{"compound": "tetragonal YRu2Sb2", "space_group": "I4/mmm", "method": "PBEsol", "K0 [GPa]": 131}